First-principles data

Ba2LuInO5 [Cm] | GGA-PBEsol | enthalpy of mixing ΔH_mix from the C2/m end members Ba2Lu2O5 and Ba2In2O5: 0.574 meV/atom